Simulation summary

According to r2SCAN, Co4 Ir5 Ni1 [P2/c, No. 13] (element: Ir) has a ¹⁹³Ir Mössbauer IS range across crystallographic sites of 0.26 mm/s.